Calculated properties

Formula	Symmetry	Case	Theory	Remark	Result
monoclinic Ga₂O₃	-	P_O center, 4i Wyckoff site, 3 Ga neighbours, mean distance 1.87 Å, most favourable growth conditions, Δμ_P = -0.64 eV and Δμ_O = -3.21 eV relative to the elemental phases	r2SCAN with HSE06 band edges	not checked against measurements	formation energy in the +2 charge state with the Fermi level at the valence band maximum -0.78 eV; formation energy in the +1 charge state with the Fermi level at the valence band maximum 0.40 eV; formation energy in the -1 charge state with the Fermi level at the valence band maximum 7.64 eV; defect formation energy E^f for a mid-gap Fermi level 2.50 eV
near-interface N dangling bond back-bonded to three Al atoms in Al₂O₃/Al₀.₂₅Ga₀.₇₅N(0001)	-	1.1 Å into the Al0.25Ga0.75N from interface 2, the N face, (000-1), of Al0.25Ga0.75N against Al2O3, total charge 0, reaction: N• + H2 → N-H + H	DFT (r2SCAN)	one path at one site in one model; the start was held apart, and is no minimum; the H2 is bound to the site; the released atom ends up bonded, not free; a doubtful saddle; no saddle lies above both ends; only H's modes are counted; not checked against measurements	change in forward barrier height due to zero-point energy, for hydrogen 0.000 eV; change in forward barrier height due to zero-point energy, deuterated 0.000 eV; zero-point vibrational energy correction to the reverse activation barrier, ordinary hydrogen (¹H) -0.058 eV; ZPVE correction to the reverse reaction barrier with D -0.041 eV; ΔZPE of reaction for H 0.058 eV; difference in zero-point energy between products and reactants, with deuterium 0.041 eV
single Fe adatom on a free-standing pristine InSe monolayer	-	-	r2SCAN+rVV10	this method missed its lab check	E_sheet + E_free atom − E_sheet+atom at the most stable site 2.61 eV; E_f at the lowest-energy site (μ_Fe = bulk Fe) 2.27 eV
β-phase Si₃N₄ (0001) surface with areal densities of 6.0 NH₂/nm² and 6.0 NH/nm²	-	band of the scissor of NH2 bonded to Si (one mode per cell) at the reacting site after the step N-H* + SiH3(NiPr2) → N-SiH3* + HNiPr2, lateral cell size 1.5 nm²	DFT-PBEsol	not checked against measurements; the product may have lower forms	infrared intensity per cell for polarization perpendicular to the surface 26 km/mol
coincidence interface of Ru(0001) with Si-terminated 3C-SiC(111)	-	surface cell ratio 4:3, misorientation 30°, ε1 = 1.4% and ε2 = 1.4% in SiC	DFT (r2SCAN)	not checked against measurements; an idealized interface	W_sep for cleavage within the Ru, interfacial Ru layer left on the interface 5.15 J/m^2
CH₂C(CH)CH₂* dissociation to CH₂CCH₂* + CH* on Si-terminated WSi₂(112) (tetragonal phase)	-	-	harmonic transition-state theory on RPBE//rev-vdW-DF2	the surface itself rearranges; the barrier may be too low, as DFT didn't follow the whole path	common logarithm of the rate constant of the back reaction in s⁻¹ per site, at 300 °C and unit coverages -0.4
4H-SiC	P6₃mc	(V_C–Si_C) defect complex, 4H polytype, charge -1, spin 1/2, on the quasi-cubic site of C and the quasi-cubic site of C, about C1 symmetry, nucleus: Si with 3 C at 1.90 to 1.96 Å, 2.89 Å from the atom with the most spin	DD-PBE0 on HSE06 geometries	-	net unpaired spin inside the atomic Voronoi polyhedron 0.185 electrons
reaction Mo(N(CH3)2)4(NH2)* → Mo(HN(CH3)2)(N(CH3)2)3(NH)* on Mo/N-terminated β-Mo2N(001)	-	-	rev-vdW-DF2	-	length of the breaking N-H bond in the transition state 1.28 Å; transition-state N–H distance for the bond being formed 1.38 Å; ν_imag of the transition state (magnitude, slab frozen) 1437 cm-1; net atomic Bader charges summed over the adsorbate in the transition state -1.20 e; ZPE correction to the forward barrier -0.13 eV